DFT results

Q: What does r2SCAN meta-GGA give for H_i at the asymmetric 70° GB (10 -6 -4 1)/(8 -6 -2 -9), hcp Ru (site ranked 14 of 112 by stability with a machine-learned interatomic potential (1 = most stable), 0.99 solute atoms/nm²) (remark: not checked against measurements)?
A: The E_seg relative to the most stable site in bulk Ru (negative if bound) is -0.27 eV.